First-principles data

CdCN2 (cadmium cyanamide) (R-3m, No. 166), As_{Cd}, 1 in 8; HSE06 (remark: doubtful); total magnetic moment per cell: 0.250 μ_B; largest local magnetic moment (spin contribution): 0.073 μ_B
La3YSc2O9 (Cm), neutral Sc vacancy (4-fold site), 45-atom cell; r²SCAN; total magnetic moment per cell: 1 μ_B; largest local magnetic moment (spin contribution): 0.559 μ_B
LiBa2ReN4 (P21/m), W substituting for Re, 25% W; mTASK; total magnetic moment per cell: 1 μ_B; largest local magnetic moment (spin contribution): 0.539 μ_B
La3TaO7 (P-1), N substituting for O (site 6 of 7), 1 in 28; mTASK; total magnetic moment per cell: 1 μ_B; largest local magnetic moment (spin contribution): 0.611 μ_B